Simulation summary

r²SCAN gives Na2Te (space group Fm-3m) a calculated band gap of 2.64 eV. MS2 gives LiNO3 (space group R-3c) a calculated band gap of 3.58 eV.